Computed values

With LAK on r²SCAN geometries, we obtain for an O atom (bonded to 2 In and 1 Zn; 3.63 Å from the defect) at an O vacancy (charge +2; the missing O was bonded to 2 In and 1 Ga; nearest metals Ga at 1.9 Å, In at 2.4 Å, In at 2.6 Å, Ga at 3.5 Å and Ga at 3.5 Å) in amorphous InGaZnO4 (cooled at 270 K/ps) (remark: such values missed their lab check; a learned potential made the glass) a quadrupole coupling C_Q of ¹⁷O of 5.04 MHz.